Pt (space group Fm-3m), Mn on Pt's site at the top of the slip by 1/6[11-2] on (111) | r2SCAN meta-GGA | magnetic moment of the manganese atom on the lattice site closest to the fault: 4.05 μB | local magnetic moment on Mn in the bulk-like region away from the fault: 4.01 μB
silver (space group Fm-3m, cubic), substitutional Mn, 108-site supercell | r2SCAN meta-GGA | local magnetic moment on Mn: 4.31 μB
ruthenium aluminide (space group Pm-3m, cubic), Mn_Al-O_i pair, CsCl type structure, 108-site supercell, 4.50 Å apart, sharing no host neighbours, O beside 2 Al and 3 Ru | r2SCAN meta-GGA | local magnetic moment on Mn: 3.06 μB | local magnetic moment on O: 0.00 μB